DFT results

CuPt-type In0.5Ga0.5P, (11-20) surface plane, 6.0 Å thin film
functional: DFT-LDA
remark: doubtful: it includes the strain energy of another functional's geometry
surface energy σ: 0.87 J/m²

B1 barium selenide, (110) surface plane, 6.9 Å thin film
functional: GGA-PBE
remark: doubtful: it includes the strain energy of another functional's geometry
surface energy σ: 0.65 J/m²

tetragonal rutile tin dioxide, (110) surface plane, 6.8 Å thin film
functional: RPBE
remark: doubtful: it includes the strain energy of another functional's geometry
surface energy σ: 0.64 J/m²

Pd2ThH2 in #191, (11-20) surface plane, 4.6 Å thin film
functional: MACE-MPA-0 (machine-learned potential)
surface energy σ: 0.82 J/m²

GeSiO4 in P-421m, (001) surface, 5.6 Å film
functional: GGA-PBEsol
surface energy σ: 1.21 J/m²

VNb2CN2 in #139, (001) surface plane, 20.0 Å thin film
functional: PW91
remark: doubtful: it includes the strain energy of another functional's geometry
surface energy σ: 0.46 J/m²

BiAlNi2 in #31, (100) surface plane, 7.9 Å thin film
functional: RPBE
remark: doubtful: it includes the strain energy of another functional's geometry
surface energy σ: 0.83 J/m²

zirconium dodecaboride in #225, (001) surface plane, 11.1 Å thin film
functional: GGA-PBEsol
surface energy σ: 3.98 J/m²